First-principles data

| crystal | case | theory | remark | result |
|---|---|---|---|---|
| I-doped wurtzite CdSe (P6₃mc) with I on 2.78% of the Se sites (4.9×10²⁰ cm⁻³) | periodically arranged neutral impurities, cell dimensions from r2SCAN+rVV10 for the undoped crystal, no spin-orbit interaction | LAK on r²SCAN geometries | not checked against measurements | E_F − E_C (rigid-band approximation, undoped host at the same electron concentration) 1.016 eV; density of states at the Fermi energy for a rigid-band model of the pristine host with equal electron density 1.1e+21 per eV per cm³ |
| InAs (F-43m) at a substitutional Zr doping level of 5.6×10²⁰ cm⁻³ (In-site dopant fraction x = 3.12%) | periodic array of neutral dopants, at the undoped r2SCAN+rVV10 lattice, site symmetry 222, no spin-orbit coupling | r2SCAN | not checked against measurements; another form is close in energy, and other methods may prefer it; dopant states pin the Fermi level, so the carrier count is an estimate | Fermi level position above the CBM 0.850 eV |